{"compound": "BeCdSn2Sb4", "space_group": "I-42m", "method": "r2SCAN+rVV10", "density [g/cm³]": 5.69, "energy above competing phases [meV/atom]": 8, "cohesive energy [eV/atom]": 2.95}